Q: What does DFT-r2SCAN give for orthorhombic Co3 Fe1 Ni1 [#25] (remark: not the ground state; doubtful: the cells may be in different spin or electronic states, so their differences needn't come from the stated change)?
A: The net spin moment is 0.62 μB/atom.

Task: estimate the DFT (LDA) result for orthorhombic As2 Fe1 Pd1 Sr1 [#22] (uniaxial strain ε = +2.4% along [001]).
Answer: net spin moment 0.00 μB/atom

Q: What does DFT-PBEsol give for TaFe2B [Cmcm]?
A: The net spin moment is 0.59 μB/atom.

Q: What does DFT-PBEsol give for tetragonal Cu3 Mn1 Zn4 [#123] (-0.75% (100) biaxial strain)?
A: The net spin moment is 0.33 μB/atom.

Task: estimate the DFT (LDA) result for cubic Co5 Ti1 [#216] (+1.5% (001) biaxial strain).
Answer: net spin moment 0.97 μB/atom

Task: estimate the PBEsol+U result for CdMnTe2 [R3m] (remark: not the ground state).
Answer: net spin moment 1.25 μB/atom

Task: estimate the DFT-PBEsol result for monoclinic Se4 Ti3 [#12] (uniaxial strain ∥ [001]: +1.5%, transverse dimensions constant).
Answer: net spin moment 0.02 μB/atom

Q: What does DFT-HSE06 give for MgCdCo2Ni2In2 [P-4m2] (at 8 GPa)?
A: The net spin moment is 0.42 μB/atom.

Task: estimate the HSE06+D3(BJ) result for monoclinic Ir1 O8 S1 Se1 [#8].
Answer: net spin moment 0.09 μB/atom

Q: What does PBEsol+SOC give for alpha-MnMoO4-type CrVO4 [C2/m]?
A: The net spin moment is 0.50 μB/atom.

Task: estimate the DFT (LDA) result for cubic Mg1 S4 V2 [#227] (ferromagnetic alignment).
Answer: net spin moment 0.57 μB/atom

Task: estimate the DFT-PBEsol result for tetragonal Co2 Ga1 Hf2 In1 Ir2 [#115] (P-4m2 atomic arrangement with 100% mixed pairs).
Answer: net spin moment 0.25 μB/atom

Q: What does DFT-HSE06 give for tetragonal Np1 S2 [#129]?
A: The net spin moment is 1.26 μB/atom.

Task: estimate the DFT-r2SCAN result for monoclinic Cl6 Cu1 Mn1 Tl2 [#12] (120° spin spiral).
Answer: net spin moment 0.00 μB/atom

Q: What does DFT-HSE06 give for Mn2Ga2S5 [P-3m1] (spins alternating (11-20) planes)?
A: The net spin moment is 0.00 μB/atom.

Q: What does TM give for tetragonal Ag5 Mg4 Ti1 [#123]?
A: The net spin moment is 0.10 μB/atom.

Q: What does PBEsol+SOC give for tetragonal Cu1 Fe1 Ta2 [#123] (with the lattice vectors of Hf2FeCu)?
A: The net spin moment is 0.27 μB/atom.

Task: estimate the HISS result for trigonal C1 Mn6 N2 [#162] (at a pressure of 10 GPa).
Answer: net spin moment 2.89 μB/atom

Task: estimate the DFT-PBEsol result for rhombohedral Co3 Ir1 Ta1 Ti1 [#160].
Answer: net spin moment 0.15 μB/atom

Task: estimate the r2SCAN+rVV10 result for hexagonal Co4 Ni1 Ru1 [#187].
Answer: net spin moment 1.27 μB/atom

Task: estimate the DFT-HSE06 result for orthorhombic Co2 Pt1 [#63] (uniaxial strain ε = -1.2% along [100]).
Answer: net spin moment 1.50 μB/atom

Q: What does HSE12s give for RhNi4 [I4/mmm]?
A: The net spin moment is 0.94 μB/atom.

Task: estimate the DFT-HSE06 result for NaAgMnTe2 [Cm] (at 1.5 GPa).
Answer: net spin moment 0.00 μB/atom

Task: estimate the v2-sregTM result for Ti5Co4Cu [P4/mmm].
Answer: net spin moment 0.33 μB/atom

Task: estimate the AM05 result for tetragonal O4 Ti1 V1 [#109] (uniaxial strain ∥ [100]: +2%, transverse dimensions constant).
Answer: net spin moment 0.17 μB/atom

Task: estimate the DFT-r2SCAN result for LiErNiSn [F-43m].
Answer: net spin moment 0.75 μB/atom

Q: What does DFT-r2SCAN give for orthorhombic Fe1 Pd4 Ta1 [#65]?
A: The net spin moment is 0.00 μB/atom.

Task: estimate the DFT-HSE06 result for CrInTe4 [P2/m] (on the lattice of CrAuTe4).
Answer: net spin moment 0.00 μB/atom

Task: estimate the DFT-PBEsol result for tetragonal Al1 Fe3 [#139] (-2% (001) biaxial strain).
Answer: net spin moment 1.48 μB/atom
Experiment gives unstrained Al1 Fe3 (Fm-3m) a saturation moment per atom of 1.3 μB.

Task: estimate the DFT-r2SCAN result for orthorhombic Co1 Pt2 [#71] (UUDD spin arrangement).
Answer: net spin moment 0.00 μB/atom

Q: What does BEEF-vdW give for triclinic Mo1 Te6 V2 [#2]?
A: The net spin moment is 0.16 μB/atom.

Q: What does PBEsol+U give for SrBiFeNbO6 [R3]?
A: The net spin moment is 0.40 μB/atom.